adsorbed NH3 on Al-terminated NiAl(100) by rev-vdW-DF2 -> zero-point energy change on adsorption 0.1 eV, net Bader charge on the adsorbate -0.10 e, work function change on adsorption (one adsorbate per 1.0 nm²) -0.66 eV, highest harmonic wavenumber of the adsorbate 3364 cm-1